DFT results

Rh interstitial in a-In₂O₃, ground-state site in each structural model, averaged over models / r2SCAN+rVV10 on r2SCAN geometries (remark: not checked against measurements; a learned potential made the glass; charge or spin leaves the guest in some cells; a charge between them is left out, as it didn't stay on the guest; inside a band) / transition level above valence band (+3/-1): 1.40 eV
Al₄Sb₃As (P4̄3m, no. 215), F interstitial, atomically ordered alloy / DD-RSH-CAM (remark: a lower state may be missing; spin-orbit coupling matters here, and is left out; this method missed its lab check) / transition level above valence band (+1/-1): 0.23 eV / transition level below conduction band (+1/-1): 1.24 eV
ζ-Nb₂O₅, W interstitial / HSE06 (remark: a lower state may be missing; spin-orbit coupling matters here, and is left out; less sure for a partly filled d or f shell; the host's gap is unsure; the guest may have taken a host atom's site; this method missed its lab check) / transition level above valence band (+4/+2): 3.35 eV / transition level below conduction band (+4/+2): 0.73 eV
diamond cubic Si (Fd-3m), Ga on Si's site next to a vacancy of Si, in its lowest form at each charge / HSE06 (remark: the spin is unsure) / transition level above valence band (0/-1): 0.66 eV / pressure coefficient of the transition level's height above the valence band (0/-1): -1 meV/GPa / pressure coefficient of the transition level's depth below the conduction band (0/-1): -17 meV/GPa
Al adatom on free-standing monolayer SnO / r2SCAN+rVV10+SOC (remark: the same atoms are lower as another defect; such values missed their lab check) / transition level above valence band (+2/+1): -0.36 eV / transition level below conduction band (+2/+1): 3.77 eV / transition level relative to the vacuum level (+2/+1): -6.22 eV / transition level above valence band (+1/0): 0.90 eV / transition level below conduction band (+1/0): 2.51 eV / transition level relative to the vacuum level (+1/0): -4.96 eV
m-HfO₂, complex formed by Lu replacing Hf and an O vacancy, lowest-energy structure taken separately for each charge / r2SCAN (remark: its two charges lie on unlike sites or axes; not checked against measurements) / transition level above valence band (+1/0): 3.11 eV / pressure coefficient of the transition level's height above the valence band (+1/0): -4 meV/GPa / pressure coefficient of the transition level's depth below the conduction band (+1/0): 9 meV/GPa
α-Al₂O₃, complex formed by C replacing Al and an O vacancy, μ_tot(q = -1) = 2 μB, μ_tot(q = -2) = 1 μB / HSE06 (remark: the same atoms are lower as another defect; it has rearranged away from the named sites) / transition level above valence band (-1/-2): 4.61 eV / transition level below conduction band (-1/-2): 3.50 eV
α-Bi₂Se₃, Pt replacing Bi / HSE06 (remark: spin-orbit coupling matters here, and is left out; less sure for a partly filled d or f shell; this method missed its lab check) / transition level above valence band (+1/-1): 0.71 eV / transition level below conduction band (+1/-1): 0.12 eV
monoclinic ZrO₂, Nb replacing Zr, μ_tot(q = 0) = 1 μB, μ_tot(q = -1) = 2 μB / HISS (remark: this method missed its lab check) / transition level above valence band (0/-1): 4.98 eV / transition level below conduction band (0/-1): 1.15 eV
interstitial Ni in 42% H a-SiC:H, ground-state site in each structural model, averaged over models / DD-PBE0 on r2SCAN geometries (remark: not checked against measurements; the glass is a bond-switching model) / transition level above valence band (+2/+1): 0.55 eV / transition level above valence band (+1/0): 0.91 eV / transition level above valence band (0/-1): 2.97 eV
wurtzite ZnO (P63mc), Pd on Zn's site, in its lowest form at each charge / HSE06 (remark: not checked against measurements) / transition level above valence band (0/-1): 2.45 eV / pressure coefficient of the transition level's height above the valence band (0/-1): 4 meV/GPa / pressure coefficient of the transition level's depth below the conduction band (0/-1): 12 meV/GPa
a vacancy of Sn beside an adatom of H in free-standing monolayer 1T-SnS2 / HSE06 (remark: such values missed their lab check) / transition level above valence band (-1/-2): 3.14 eV / transition level below conduction band (-1/-2): -0.62 eV / transition level relative to the vacuum level (-1/-2): -4.30 eV
zinc-blende GeSi (F4̄3m, no. 216), Na replacing Ge / DD-RSH-CAM / transition level above valence band (+1/0): 0.19 eV / transition level below conduction band (+1/0): 0.82 eV
MgZnSe₂ (P4̄m2, no. 115), Te replacing Se, atomically ordered alloy / r2SCAN+rVV10 with HSE06 band edges + a polaron self-interaction correction (remark: not converged with the cell's size; may be too deep; the host's gap may be too narrow) / transition level above valence band (+1/0): 0.19 eV / transition level below conduction band (+1/0): 2.75 eV
rutile SnO₂ (P4₂/mnm, no. 136), Ir replacing Sn, lowest-energy structure taken separately for each charge / HSE06 (remark: not checked against measurements) / transition level above valence band (+1/0): 1.74 eV / pressure coefficient of the transition level's height above the valence band (+1/0): 7 meV/GPa / pressure coefficient of the transition level's depth below the conduction band (+1/0): 48 meV/GPa
bixbyite In₂O₃ (Ia3̄, no. 206), complex formed by N replacing O and an O vacancy, N↑ − N↓ equivalent to 1 μB at q = +2 and 0 μB at q = +1, higher-lying local minimum at q = +1 / DD-r2SCAN (remark: one charge is never the lowest (negative U)) / transition level above valence band (+2/+1): 1.82 eV / transition level below conduction band (+2/+1): 1.70 eV
4H-SiC, Fe replacing Si, hexagonal Si site, spin moment 4 μB in charge state 0 and 5 μB in charge state -1 / DD-r2SCAN / transition level above valence band (0/-1): 1.03 eV / transition level below conduction band (0/-1): 2.47 eV
InAl3As4 (P-43m), interstitial Li, an ordered alloy / r2SCAN with HSE06 band edges + a hydrogenic model with r2SCAN's band mass (remark: a lower state may be missing) / transition level above valence band (+1/0): 2.10 eV / transition level below conduction band (+1/0): 0.05 eV
beta-Ga₂O₃, complex formed by a Ga vacancy and the H interstitial, Ga site, CN = 4 (O), d_avg = 1.84 Å, M = 1 μB (q = -1), 0 μB (q = -2), metastable at q = -2 / r2SCAN (remark: this method missed its lab check) / transition level above valence band (-1/-2): 1.37 eV / transition level below conduction band (-1/-2): 1.65 eV
an adatom of Cs on free-standing monolayer h-BN / HSE06 (remark: the electrons may not be bound; such values missed their lab check) / transition level above valence band (+1/0): 3.50 eV / transition level relative to the vacuum level (+1/0): -3.07 eV
rutile TiO₂ (P4₂/mnm, no. 136), Rh replacing Ti / HSE06 (remark: less sure for a partly filled d or f shell; the host's gap is unsure) / transition level above valence band (0/-1): 1.21 eV / transition level below conduction band (0/-1): 2.21 eV
AlAs, H interstitial, μ_tot(q = 0) = 1 μB, μ_tot(q = -1) = 0 μB / HSE06 (remark: one charge is never the lowest (negative U)) / transition level above valence band (0/-1): 0.47 eV / transition level below conduction band (0/-1): 1.62 eV
anosovite-type Ta₃N₅, Pt interstitial / HSE06 (remark: a lower state may be missing; spin-orbit coupling matters here, and is left out; less sure for a partly filled d or f shell; a charge may not be stable; this method missed its lab check) / transition level above valence band (+4/+2): 0.04 eV / transition level below conduction band (+4/+2): 2.23 eV
orthorhombic Sb₂S₃, W replacing Sb, at the 4c position, 5 × S at ⟨d⟩ = 2.70 Å / r2SCAN+rVV10 with HSE06 band edges (remark: spin-orbit coupling matters here, and is left out; less sure for a partly filled d or f shell) / transition level above valence band (+3/+2): 0.75 eV / transition level below conduction band (+3/+2): 1.08 eV
an extra Ti atom in amorphous Al2O3, mean over cells' lowest sites / HSE06 on r2SCAN geometries (remark: not checked against measurements; a learned potential made the glass) / transition level above valence band (+4/+3): 1.76 eV / transition level above valence band (+3/+2): 3.60 eV
AlN, complex formed by S replacing N and Zn replacing Al, lowest-energy structure taken separately for each charge / HSE06 (remark: not checked against measurements) / transition level above valence band (+1/0): 0.34 eV / pressure coefficient of the transition level's height above the valence band (+1/0): -2 meV/GPa / pressure coefficient of the transition level's depth below the conduction band (+1/0): 46 meV/GPa
rhombohedral Sb₂Te₃, Li interstitial / r2SCAN+rVV10 with HSE06 band edges + a hydrogenic model with r2SCAN's band mass (remark: an unsure finite-size correction; a lower state may be missing; spin-orbit coupling matters here, and is left out; this method missed its lab check) / transition level above valence band (+1/0): 0.43 eV / transition level below conduction band (+1/0): 0.00 eV
rhombohedral LaAlO3 (R-3c), Mn on Al's site, net spin 4 μB at charge 0 and 5 μB at charge -1 / DD-r2SCAN / transition level above valence band (0/-1): 3.89 eV / transition level below conduction band (0/-1): 2.36 eV
zircon-type ZrSiO₄, complex formed by F replacing O and an O vacancy, lowest-energy structure taken separately for each charge / r2SCAN (remark: not checked against measurements) / transition level above valence band (+3/+1): 2.41 eV / pressure coefficient of the transition level's height above the valence band (+3/+1): -24 meV/GPa / pressure coefficient of the transition level's depth below the conduction band (+3/+1): 52 meV/GPa
WO₃ (P2₁/c, no. 14), As interstitial / r2SCAN with HSE06 band edges + a hydrogenic model with r2SCAN's band mass (remark: a lower state may be missing; a charge may not be stable; the host's gap is unsure) / transition level above valence band (+3/+2): 3.00 eV / transition level below conduction band (+3/+2): 0.11 eV
InP, antisite In on the P sublattice, μ_tot(q = +4) = 0 μB, μ_tot(q = +3) = 1 μB / HISS (remark: one charge is never the lowest (negative U); this method missed its lab check) / transition level above valence band (+4/+3): 0.47 eV / transition level below conduction band (+4/+3): 1.25 eV
HfZrO₄ (Pc, no. 7), Rh replacing Hf, N↑ − N↓ equivalent to 1 μB at q = -4 and 0 μB at q = -5, higher-lying local minimum at q = -4 / DD-r2SCAN (remark: it has rearranged away from the named sites; one charge is never the lowest (negative U)) / transition level above valence band (-4/-5): 5.06 eV / transition level below conduction band (-4/-5): 1.27 eV